Calculated properties

Crystal, Space group, Case, Functional, Remark, Result
Bi4S3Te3, Cm, "(010) surface, 6.3 Å film", DFT (PBEsol), doubtful: the cell's symmetry or starting geometry may have kept it from a lower structure, electron affinity χ 4.3 eV
tetragonal SiS2(110), "I-42d, No. 122", 10.0 Å film, HSE06@PBE, -, calculated Eg (direct) 3.608 eV